Simulation summary

compound & symmetry & functional & bulk modulus B_0 [GPa] \\
\hline
In2AlN3 & Cmc21 & PET-OMat-S (machine-learned potential) & 138 \\
ordered BaSe0.75S1.25 & P1, #1 & MACE-MPA-0+D3(BJ) (machine-learned potential) & 37 \\